Simulation summary

Task: estimate the PBEsol ΔSCF on r²SCAN+rVV10 geometries result for a C atom (bonded to H, 2 C and Hf; one of 5 alike) of intact adsorbed HfCp(NMe2)3 on fluorinated m-HfO2(001) with 7.6 bridging F/nm² (0.95 nm⁻² coverage) (remark: its lab check passed, but had no case like this; one of several forms of this termination; the surface is metastable, as it has a lower form).
Answer: core-level C 1s binding energy (from the vacuum level of the adsorbate-free surface, calibrated to one measured line) 290.11 eV

Task: estimate the HSE06 ΔSCF on r²SCAN+rVV10 geometries result for a C atom (bonded to 3 H and Hf, and to Si of the surface) of intact adsorbed HfCp2Me2 on dehydrated amorphous SiO2 surface exposing strained silicon atoms and bearing 1.4 free OH groups per square nanometer (0.69 nm⁻² coverage) (remark: its lab check passed, but had no case like this; one small patch, and a learned potential made the glass; the surface is metastable, as it has a lower form; partly dissociated, with a bond stretched by over 18%; at best metastable, as a reacted form is lower).
Answer: core-level C 1s binding energy (from the vacuum level of the adsorbate-free surface, calibrated to one measured line) 291.08 eV